bare TiN(100) slab, reaction [C2H6N]* + RuCp2 → C5H5* + [C2H6N]Ru(C5H5) (RuCp2 = bis(cyclopentadienyl)ruthenium) at a full inhibitor layer of bis(dimethylamino)dimethylsilane (bound by SiMe2(NMe2)2 → SiC4H12N* + C2H6N*; 1.1 per nm²), simulation cell cross-section 1.78 nm² / optB88-vdW//r2SCAN+rVV10 (remark: not checked against measurements; a structure isn't fully relaxed; from a constrained structure, not a true saddle; its electronic state is in doubt) / activation barrier (from the adsorbed state) 3.60 eV
alpha-quartz SiO2 [P3221], N at an interstitial site, N↑ − N↓ equivalent to 0 μB at q = +1 and 1 μB at q = 0 / HISS (remark: such values missed their lab check) / relaxation energy (charge +1, from the geometry of charge 0) 1.70 eV / Huang Rhys factor (charge +1, from the geometry of charge 0) 26 / effective phonon energy (charge +1, along the +1/0 configuration coordinate) 57 meV / relaxation energy (charge 0, from the geometry of charge +1) 1.73 eV / Huang Rhys factor (charge 0, from the geometry of charge +1) 26 / effective phonon energy (charge 0, along the +1/0 configuration coordinate) 60 meV
reaction Ti(CH3)* → Ti* + CH3* on Si-terminated C49-TiSi2(021) (axes a < c < b) / rev-vdW-DF2 / Ti-C distance in the transition state (breaking bond) 2.80 Å / magnitude of the transition state's imaginary frequency (rigid slab) 282 cm-1 / net Bader charge on the adsorbate in the transition state 0.43 e / zero-point correction to the forward barrier -0.03 eV
zinc-blende AlP [F-43m], O at an interstitial site, N_defect = 1e20 cm^-3, charge state -2, free-carrier scattering omitted / PBEsol (partly with r2SCAN force constants) + T-matrix and Boltzmann transport (remark: the same calculation in r2SCAN missed its lab check on dopants that give free carriers; the defect's scattering is probably a little low) / mean phonon-defect scattering rate from the force-constant change alone (1 THz) 0.27 ns⁻¹ / mean phonon-defect scattering rate from the force-constant change alone (1.5 THz) 1.6 ns⁻¹ / mean phonon-defect scattering rate from the force-constant change alone (2 THz) 5.6 ns⁻¹ / mean phonon-defect scattering rate from the force-constant change alone (3 THz) 60 ns⁻¹ / mean phonon-defect scattering rate from the force-constant change alone (4 THz) 120 ns⁻¹ / mean phonon-defect scattering rate from the force-constant change alone (6 THz) 110 ns⁻¹